Task: estimate the DFT-HSE06 result for a defect pair of a Nb substitutional on Zr and a Zr vacancy defect (NbZr–VZr) in baddeleyite (ZrO<sub>2</sub>) (most stable configuration of each charge state) (remark: the supercell may bias an open shell's anisotropy; not checked against measurements).
Answer: lowest diagonal component of the elastic dipole tensor in its principal axes, for charge state -4 and a Fermi level at the valence band edge (positive if it swells the crystal) -1.5 eV, elastic dipole P<sub>mid</sub> (intermediate eigenvalue, positive for outward expansion of the crystal), charge -4, E<sub>F</sub> = VBM 7.1 eV and P<sub>max</sub>(q = -4, E<sub>F</sub> = E<sub>VBM</sub>), largest eigenvalue of the elastic dipole tensor (positive = expansion) 19.6 eV

Q: What does DFT-r2SCAN give for Ti diffusion along the [1-210] symmetric tilt boundary with a (10-12) boundary plane in hcp Ru (remark: this method missed its lab check)?
A: The activation energy for diffusion along [1-210] (including any defect formation energy) is 3.66 eV and the activation energy for diffusion along [10-1-1] (including any defect formation energy) is 4.13 eV.

Task: estimate the DD-PBE0 on HSE06 geometries result for a Cu substitutional on Si (CuSi) in 3C-SiC [F-43m] (3C polytype, charge -1, spin 1, about C3v symmetry, nucleus: Cu with 4 C at 1.99 to 2.02 Å, part of the defect and with the most spin) (remark: transition-metal guests' couplings missed their lab check; the orbital term is left out, and may be large).
Answer: anisotropic part (A∥ − A<sub>iso</sub>)/2 of the ⁶³Cu hyperfine interaction -48.8 MHz

Task: estimate the DFT-HSE06 result for a missing Si atom close to the Si<sub>3</sub>N<sub>4</sub>/Si(001) heterointerface (3.8 Å into Si from interface 1, 4-fold Si-coordinated site) (remark: one site in one model; this method missed its lab check).
Answer: Fermi contact coupling of 29Si at the atom carrying the most spin, charge state +1 -277.8 MHz

Q: What does HSE06 on r2SCAN geometries give for an O atom (bonded to 1 In and 2 Ga; 3.19 Å from the defect) at an O vacancy holding two H (charge +2; as one H on metal and a hydroxyl; the missing O was bonded to 2 In and 2 Ga; nearest metals Ga at 2.0 Å, In at 2.3 Å, Ga at 2.3 Å, In at 3.0 Å and In at 3.3 Å) in amorphous In-Ga mixed oxide with a molar In-to-Ga ratio of 1:1 (remark: such values missed their lab check; a learned potential made the glass)?
A: The ¹⁷O C_Q is 6.15 MHz.

Task: estimate the DFT-HSE06 result for Ca on Hf's site next to Ta on Hf's site in monoclinic HfO2 [P21/c] (charge -2, spin 1/2, about C1 symmetry, nucleus: Ta with 7 O at 1.96 to 2.26 Å, part of the defect and with the most spin) (remark: transition-metal guests' couplings missed their lab check; much of the isotropic part may be the PAW potential's error; the PAW potential made test molecules' isotropic parts too large; the orbital term is left out, and may be large; the isotropic part lacks core polarization; in a test radical the isotropic part was over 25% off the all-electron value).
Answer: smallest-magnitude principal value of the ¹⁸¹Ta hyperfine coupling tensor -356 MHz, A(¹⁸¹Ta) principal component (intermediate in magnitude) -414 MHz and ¹⁸¹Ta A-tensor principal component with the largest absolute value -599 MHz

Q: What does r2SCAN molecular dynamics give for the recoil ejection of Si(NH2) from the surface of rearranged form of α-cristobalite SiO2(101) with NH2 (single trajectory, recoil energy 25.7 eV, whole Si(NH<sub>2</sub>) group kicked along the outward surface normal, 3 Si–O bonds to the surface, group's Si atom 2.35 Å below the topmost atom, 1.63 nm² cell, 0 K)?
A: The attractive force drawing Si(NH<sub>2</sub>) back to the surface after 54.18 fs is 1.42 eV/Å and the attractive force drawing Si(NH<sub>2</sub>) back to the surface after 66.18 fs is 0.47 eV/Å.

Q: What does LAK on r2SCAN geometries give for a Zn atom (bonded to 4 O; 3.10 Å from the defect) at an O vacancy (charge +2; the missing O was bonded to 3 In; nearest metals In at 2.3 Å, In at 2.3 Å, In at 2.4 Å, Zn at 3.1 Å and In at 3.6 Å) in amorphous In-Zn mixed oxide with a molar In-to-Zn ratio of 2:1 (remark: such values missed their lab check; a learned potential made the glass)?
A: The ⁶⁷Zn NMR quadrupolar coupling parameter C_Q is 17.2 MHz.

Q: What does DFT-HSE06 give for the Au interstitial (Au<sub>i</sub>) in zincblende GaAs [F-43m] (μ<sub>tot</sub>(q = 0) = 1 μB, μ<sub>tot</sub>(q = -1) = 0 μB, q = -1 in a metastable atomic configuration) (remark: one charge is never the lowest (negative U); such values missed their lab check)?
A: The E(q = 0, R<sub>eq</sub> of q = -1) − E(q = 0, R<sub>eq</sub> of q = 0) is 0.30 eV, the Huang–Rhys factor in charge state 0, starting from the geometry of charge state -1 is 38, the effective phonon frequency ħΩ for charge state 0 in the 0/-1 configuration coordinate diagram is 8 meV, the E(q = -1, R<sub>eq</sub> of q = 0) − E(q = -1, R<sub>eq</sub> of q = -1) is 0.37 eV, the Huang–Rhys factor in charge state -1, starting from the geometry of charge state 0 is 45 and the effective phonon frequency ħΩ for charge state -1 in the 0/-1 configuration coordinate diagram is 8 meV.

Q: What does LAK on r2SCAN geometries give for an H atom (neighbours In at 2.04 Å (which has 5 O), In at 2.08 Å (4 O), In at 2.44 Å (5 O); nearest O at 2.65 and 2.69 Å) at an O vacancy holding one H (charge +1; as H on metal; the missing O was bonded to 4 In; nearest metals In at 2.2 Å, In at 2.3 Å, In at 2.3 Å, In at 2.6 Å and In at 3.9 Å) in amorphous In2O3 (remark: such values missed their lab check, which had only other elements; a learned potential made the glass)?
A: The ²H C_Q is -0.027 MHz and the quadrupolar asymmetry is 0.46.

Task: estimate the DFT-r2SCAN result for an H at an O vacancy site in amorphous In Sc oxide with In and Sc in the atomic ratio 5:1 (n = 5 electron-trap sites, E<sub>F</sub> = E<sub>CBM</sub>) (remark: a learned potential made the glass; not checked against measurements).
Answer: fraction of sites with stable charge state +1 100 %

Q: What does HSE06-D3(BJ)//r2SCAN+rVV10 give for the reaction SiH3* + H* → SiH4(g) (recombinative desorption) at two neighbouring top atoms (N-SiH3 and N-H) on H/GaN(000-1), with the reaction site excluded from the H coverage (fractional H surface coverage 0.75, slab supercell with 1.05 nm² surface area per side) (remark: not checked against measurements)?
A: The reaction energy including product desorption is 5.66 eV.

Task: estimate the DFT-r2SCAN result for a defect pair of a F substitutional on O and antisite Si on the Hf sublattice (FO–SiHf) in hafnon (HfSiO<sub>4</sub>) (in the q = +1 charge state) (remark: such values missed their lab check; the frozen core may make Si's shifts 10 to 20% too large).
Answer: Si 2p binding energy shift relative to defect-free bulk in the initial-state approximation (single atom 1.4 Å from the defect centre) 2.91 eV, Si 2p binding energy shift relative to defect-free bulk in the initial-state approximation (single atom 3.0 Å from the defect centre) 0.91 eV, Si 2p binding energy shift relative to defect-free bulk in the initial-state approximation (single atom 3.2 Å from the defect centre) 0.78 eV and Si 2p binding energy shift relative to defect-free bulk in the initial-state approximation (single atom 4.2 Å from the defect centre) 0.82 eV

Task: estimate the HSE06 ΔSCF on r2SCAN+rVV10 geometries result for an N atom (in C11H24HfN3; bonded to 2 C and Hf; accepting an H bond from O; one of 2 alike) of reacted HfCp(NMe2)3 (turned into C11H24HfN3 (with H from the slab, on O)) on OH- and H-passivated Ge(100)-2×1 (one of each per dimer, OH lining one side of the row and H the other) (at a coverage of 0.78/nm²) (remark: its lab check passed, but had no case like this; other products may be lower).
Answer: BE(N 1s) relative to E<sub>vac</sub> of the surface prior to adsorption (single-line experimental calibration) 401.85 eV

Task: estimate the DFT-PBEsol result for perovskite BaZrO3 with 1 Zn for Zr and 1 O vacancy in 8 formula units (lowest arrangement found, stress-free, space group Cm, pseudocubic axes a ≤ b ≤ c) (remark: not checked against measurements).
Answer: lattice parameter a 4.161 Å, unit cell parameter b 4.161 Å, unit cell parameter c 4.174 Å, V/f.u. 72.27 Å3, average bond angle at anions shared by neighboring octahedra 170.6 deg and largest departure of a unit-cell angle from 90° 0.1 deg

Experiment gives Co (Fm-3m) a mean surface energy of 1.95 J/m² (solid at melting point).
Q: What does DFT-PBEsol give for a (112)-oriented Co surface [Fm-3m] (stepped surface with (111) terraces, unreconstructed) (remark: not checked against measurements)?
A: The γ<sub>surf</sub> is 2.89 J m-2.